r²SCAN predicts that the Ga-Sr pair (Ga_Zr–Sr_Zr) in monoclinic ZrO₂ (space group P2₁/c) (in the q = -3 charge state) (remark: such values missed their lab check, which had only other elements) has an initial-state Zr 3d BE shift vs. pristine bulk (one atom, 2.9 Å from defect center) of -0.90 eV and an initial-state Zr 3d BE shift vs. pristine bulk (one atom, 3.0 Å from defect center) of -0.57 eV.

r2SCAN+rVV10 predicts that a short-circuited Pt(110)/Hf₀.₅Zr₀.₅O₂(100)/Pt(110) capacitor with a tetragonal (P42/nmc) film (8 cation planes thick, ordered alloy, clamped to the polar phase's lattice, pseudocubic indices, fourfold axis in the plane along the polar phase's long axis, fcc Pt strained to fit the film, abrupt single-domain model, at the wider of its two interfaces) (remark: not checked against measurements; the electrode is strained by up to 5.7%; an electrode reconstructed; the film reconstructed here) has a surface density of contacts between the film's Zr and the electrode's Pt of 12.6 per nm², a shortest Zr(film)–Pt(electrode) distance of 2.81 Å and an average Zr(film)–Pt(electrode) contact distance of 3.17 Å.

HSE gives interstitial oxygen near the interface between amorphous HfO₂ and the underlying amorphous InGaZn₄O₇ (amorphous InGaZn₄O₇ side of interface 2, depth 5.1 Å, bound to 2 Ga and 2 Zn in the 0 charge state, 2 Ga and 2 Zn in the -2 state) (remark: one site in one model; a metastable level; the glass itself may hold the carrier; the defect moves or rebonds away from this site; this method missed its lab check; includes rebonding) a mass-weighted distortion ΔQ (0/-1) of 5.3 amu^½ Å.

r2SCAN on r2SCAN+rVV10 geometries gives a surface N atom (bonded to 2 Si, and to As of the adsorbate; 0.3 Å below the adsorbate-free surface's top heavy atom) beside reacted AsH3 (split into AsH (on N and Si), H (on Si) and H (on N)) on clean β-Si₃N₄(0001) slab (θ = 0.67 nm⁻²) (remark: the surface is metastable, as it has a lower form; other products may be lower) a Bader charge on N in the ground state of -2.01 e and a Bader atomic charge q(N) in the core-hole final state, hole charge counted of -1.57 e.